Calculated properties

| Crystal | Space group | Theory | G_Hill [GPa] | Aggregate Young's modulus Y (VRH) [GPa] | C11 [GPa] | C12 [GPa] | C13 [GPa] | C33 [GPa] |
|---|---|---|---|---|---|---|---|---|
| SrSnMoO6 | P312, trigonal | SevenNet-0 (machine-learned potential) | 29.29 | 78.20 | 161.9 | 93.42 | 50.99 | 76.41 |